DFT results

Calculations on Ti2MoAu in P4/mmm with HSE06 hybrid DFT yield an elastic constant C44 of -7.39 GPa.

Calculations on Li₂O₄PTl in I4̄2m, No. 121 with MACE-MPA-0 (machine-learned potential) yield an elastic constant C44 of 4.23 GPa and a Poisson's ratio (Hill average) of 0.400.

Calculations on MoMn2Pt in P4/mmm with PET-OMat-S (machine-learned potential) yield an elastic constant C44 of 142.0 GPa, a Poisson's ratio (Hill average) of 0.167, a longitudinal speed of sound in a polycrystal of 4.415 km/s, a transverse speed of sound in a polycrystal of 2.792 km/s and an elastic Debye temperature of 381.3 K.

With PET-OMat-S (machine-learned potential), we obtain for BaSn₂Te₃ in P3̄m1, No. 164 an elastic constant C44 of 31.98 GPa, a Poisson's ratio (Hill average) of 0.262, a longitudinal speed of sound in a polycrystal of 3.265 km/s, a transverse speed of sound in a polycrystal of 1.853 km/s and an elastic Debye temperature of 184.4 K.

In experiments on CuGaS2 (I-42d), the Debye temperature is 356 K (single crystal). Calculations on chalcopyrite copper thiogallate with PET-OMAD-S (machine-learned potential) yield an elastic constant C44 of 48.36 GPa, a highest zone-centre vibration of the computed cell of 350.6 cm⁻¹, a Poisson's ratio (Hill average) of 0.320, a longitudinal speed of sound in a polycrystal of 5.351 km/s, a transverse speed of sound in a polycrystal of 2.752 km/s and an elastic Debye temperature of 348.3 K.

Calculations on CsKPb₂Tl₂ in P4mm, No. 99 with HSE06 hybrid DFT yield an elastic constant C44 of 4.88 GPa, a Poisson's ratio (Hill average) of 0.262, a longitudinal speed of sound in a polycrystal of 1.805 km/s, a transverse speed of sound in a polycrystal of 1.025 km/s and an elastic Debye temperature of 98.90 K.

Calculations on CuP₂Si in P4̄m2, No. 115 with PET-OMat-S (machine-learned potential) yield an elastic constant C44 of 56.89 GPa, a Poisson's ratio (Hill average) of 0.311, a longitudinal speed of sound in a polycrystal of 6.389 km/s, a transverse speed of sound in a polycrystal of 3.348 km/s and an elastic Debye temperature of 425.9 K.

With PET-OMAD-S (machine-learned potential), we obtain for AlMgZn in P6̄2m, No. 189 an elastic constant C44 of 30.59 GPa, a Poisson's ratio (Hill average) of 0.311, a longitudinal speed of sound in a polycrystal of 5.122 km/s, a transverse speed of sound in a polycrystal of 2.684 km/s and an elastic Debye temperature of 344.3 K.

With SevenNet-0 (machine-learned potential), we obtain for Br₆LuRb₃ in R3̄, No. 148 an elastic constant C44 of 2.82 GPa, a Poisson's ratio (Hill average) of 0.381, a longitudinal speed of sound in a polycrystal of 2.135 km/s, a transverse speed of sound in a polycrystal of 0.936 km/s and an elastic Debye temperature of 91.17 K.

Calculations on K₂PbSb₂Sn in P3m1, No. 156 with PET-OMat-S (machine-learned potential) yield an elastic constant C44 of 10.83 GPa, a Poisson's ratio (Hill average) of 0.262, a longitudinal speed of sound in a polycrystal of 2.682 km/s, a transverse speed of sound in a polycrystal of 1.522 km/s and an elastic Debye temperature of 148.9 K.

With PET-OMAD-S (machine-learned potential), we obtain for CuGaHg₂S₄ in I4̄, No. 82 an elastic constant C44 of 32.02 GPa, a highest zone-centre vibration of the computed cell of 332.9 cm⁻¹, a Poisson's ratio (Hill average) of 0.357, a longitudinal speed of sound in a polycrystal of 3.922 km/s, a transverse speed of sound in a polycrystal of 1.849 km/s and an elastic Debye temperature of 222.9 K.

With PET-OMat-S (machine-learned potential), we obtain for IrNiSn4 in R-3m an elastic constant C44 of 36.61 GPa, a Poisson's ratio (Hill average) of 0.352, a longitudinal speed of sound in a polycrystal of 3.702 km/s, a transverse speed of sound in a polycrystal of 1.769 km/s and an elastic Debye temperature of 213.0 K.

Calculations on TaRu2Cu in I-4m2 with MACE-MPA-0 (machine-learned potential) yield an elastic constant C44 of 96.99 GPa, a Poisson's ratio (Hill average) of 0.361, a longitudinal speed of sound in a polycrystal of 4.995 km/s, a transverse speed of sound in a polycrystal of 2.329 km/s and an elastic Debye temperature of 321.3 K.

Calculations on Hg₆S₅Se in P3m1, No. 156 with Stillinger-Weber (force field) yield an elastic constant C44 of 20.89 GPa, a Poisson's ratio (Hill average) of 0.342, a longitudinal speed of sound in a polycrystal of 3.513 km/s, a transverse speed of sound in a polycrystal of 1.724 km/s and an elastic Debye temperature of 195.6 K.

Calculations on AgMgRbTe₂ in I4̄m2, No. 119 with PET-OMAD-S+D3(BJ) (machine-learned potential) yield an elastic constant C44 of 12.64 GPa, a Poisson's ratio (Hill average) of 0.282, a longitudinal speed of sound in a polycrystal of 2.995 km/s, a transverse speed of sound in a polycrystal of 1.649 km/s and an elastic Debye temperature of 179.4 K.

Calculations on AgCs₂F₅ in P4/mmm, No. 123 with HSE12s yield an elastic constant C44 of 5.22 GPa, a Poisson's ratio (Hill average) of 0.302, a longitudinal speed of sound in a polycrystal of 2.555 km/s, a transverse speed of sound in a polycrystal of 1.362 km/s and an elastic Debye temperature of 159.4 K.